SrEr2S4 in Pnma, at 300 K by r²SCAN → frequency below which heat is carried in 100 nm grains (50%) 54 cm-1, frequency below which heat is carried in 100 nm grains (90%) 118 cm-1
chalcopyrite BeSnP<sub>2</sub>, T/K = 300 by r²SCAN → frequency below which heat is carried in 100 nm grains (50%) 81 cm-1, frequency below which heat is carried in 100 nm grains (90%) 255 cm-1
IrSbTe in P2<sub>1</sub>3, T/K = 600 by r²SCAN → frequency below which heat is carried in 100 nm grains (50%) 78 cm-1, frequency below which heat is carried in 100 nm grains (90%) 133 cm-1
M-YTaO<sub>4</sub>, T/K = 600 by r²SCAN → frequency below which heat is carried in 100 nm grains (50%) 88 cm-1, frequency below which heat is carried in 100 nm grains (90%) 423 cm-1
Ba2SeS in R-3m, at 600 K by r2SCAN+rVV10 → frequency below which heat is carried in 100 nm grains (50%) 57 cm-1, frequency below which heat is carried in 100 nm grains (90%) 96 cm-1
I10OsTb6 in P-1, at a temperature of 600 K by r2SCAN+rVV10 → frequency below which heat is carried in 100 nm grains (50%) 21 cm-1, frequency below which heat is carried in 100 nm grains (90%) 61 cm-1
Cs<sub>2</sub>Hg<sub>3</sub>Ge<sub>2</sub>S<sub>8</sub> in P-1, T/K = 300 by r2SCAN+rVV10 → frequency below which heat is carried in 100 nm grains (50%) 22 cm-1, frequency below which heat is carried in 100 nm grains (90%) 100 cm-1
Sr<sub>2</sub>BiInO<sub>6</sub> in P2<sub>1</sub>/c, T/K = 600 by r²SCAN → frequency below which heat is carried in 100 nm grains (50%) 62 cm-1, frequency below which heat is carried in 100 nm grains (90%) 328 cm-1